DFT results

With TM, we obtain for cubic Ag1 Cr4 Hg1 Se8 (F-43m) (spins parallel) an atomic volume of 21.6 Å³/atom. Calculations on Zr3Co4Ge4 (Immm) with DFT-PBEsol yield a ΔEf of -0.70 eV atom⁻¹. Calculations on rhombohedral Ca1 F6 Re1 (R-3m) with DFT-r2SCAN yield a net spin moment of 0.38 μ_B/atom. Calculations on SnPSe (Pnna) (-3% biaxial strain in the (001) plane, other dimensions held) with rev-vdW-DF2 yield a directionally averaged hole effective mass (harmonic mean) of 0.462 m_e, an E_strained − E_unstrained of 13.59 meV per atom and a direction-averaged in-plane stress σip (positive for tension) of -2.815 GPa. With DFT-r2SCAN, we obtain for hexagonal ordered Mo0.5W0.5N2 (P-6m2) (+3% biaxial strain in the (11-20) plane) a directionally averaged hole effective mass (harmonic mean) of 0.438 m_e, an E_strained − E_unstrained of 43.85 meV per atom and a direction-averaged in-plane stress σip (positive for tension) of 23.75 GPa. Calculations on rhombohedral O6 Os1 Rh1 Sr2 (R-3) with mBEEF yield a net spin moment of 0.30 μ_B/atom. With DFT-HSE06, we obtain for triclinic Cu1 In1 Mg2 Se4 (P1) (P1 order with 50% unlike pairs) a theoretical electronic band gap of 1.09 eV. Calculations on tetragonal Ir5 Ni3 (I-4m2) (-0.8% biaxial strain in the (001) plane) with TM yield a D(E) averaged from about 0.2 eV below to about 0.2 eV above EF of 1.574 states/eV per atom. With DFT-PBEsol, we obtain for Nb2GaC MAX phase (P63/mmc) (+0.5% uniaxial strain along [0001]) a D(E) averaged from about 0.2 eV below to about 0.2 eV above EF of 0.426 states/eV per atom, an E_strained − E_unstrained of 0.243 meV per atom and a uniaxial tensile stress (negative in compression) of 1.022 GPa. Calculations on monoclinic Cu2 Ni1 O4 Sn1 (P2/m) (spins parallel) with DFT-PBEsol yield an atomic volume of 12.0 Å³/atom. With DFT-r2SCAN, we obtain for tetragonal Rh1 Ti1 (P4/mmm) (+3% shear strain between [100] and [001]) a ⟨dNN⟩ of 2.661 Å, a minimum first-shell distance around Ti of 2.661 Å and a distance from titanium to the furthest atom in its first coordination sphere of 2.950 Å. With PET-OMat-S (machine-learned potential), we obtain for HT-TiPtGe (remark: without LO-TO splitting) an ω_max(Γ) of 288 cm⁻¹. Calculations on orthorhombic In2 Ru1 (Fddd) with PBEsol+DMFT yield a largest persistent d-electron local moment in the paramagnet of 0.000 μB, a largest instantaneous d-shell moment m_inst of 1.470 μB and an effective mass enhancement of 1.175. With HISS, we obtain for Ta2CrGe3C6 (P3m1) (on the lattice of Ta2TiGe3C6) a net spin moment of 0.23 μ_B/atom. With r2SCAN+SOC, we obtain for Hf5Cd4Al (P4/mmm) (+1.5% biaxial strain in the (001) plane) a theoretical electronic band gap of 0.00 eV. Calculations on orthorhombic Au1 Co4 Cu5 Hf6 (Amm2) (-2.4% uniaxial strain along [001], other dimensions held) with DFT-r2SCAN yield a ⟨dNN⟩ of 2.537 Å, a minimum first-shell distance around Hf of 2.530 Å and a distance from hafnium to the furthest atom in its first coordination sphere of 2.585 Å. Calculations on InGa7Se7S (P3m1) (+3% biaxial strain in the (0001) plane) with HSE06@PBE yield a theoretical electronic band gap of 0.87 eV. With DFT-HSE06, we obtain for tetragonal As1 Co1 Pt1 (P4/nmm) a theoretical electronic band gap of 0.00 eV. Calculations on orthorhombic Al1 V2 (Cmcm) with DFT-PBEsol yield a ΔEf of -0.14 eV atom⁻¹. Calculations on cubic Ba1 Cu1 H6 Ti1 (F-43m) (+1% uniaxial strain along [111], other dimensions held) with PET-OMat-S (machine-learned potential) yield an E_strained − E_unstrained of 0.376 meV per atom and a uniaxial tensile stress (negative in compression) of 0.940 GPa. Calculations on monoclinic Ba1 Cl1 S1 (C2/m) with DFT (LDA) yield a bulk modulus of 36 GPa. Calculations on cubic Pb1 W3 (Pm-3n) with DFT-r2SCAN yield an a-axis length of 5.176 Å, a crystallographic density Dx of 18.18 g/cm³, a ⟨dNN⟩ of 2.664 Å, a minimum first-shell distance around Pb of 2.893 Å and a distance from lead to the furthest atom in its first coordination sphere of 2.893 Å. Calculations on trigonal Hg5 S1 Te5 Zn1 (P3m1) with DFT-r2SCAN yield an atomic volume of 32.7 Å³/atom. Calculations on monoclinic ordered TiCoSi0.5Ge0.5 (Pm) (Pm order with 42% unlike pairs) with DFT-PBEsol yield a D(E) averaged from about 0.4 eV below to about 0.4 eV above EF of 0.768 states/eV per atom and an energy relative to the Pmc21 ordering with 25% unlike pairs of 0.151 meV per atom.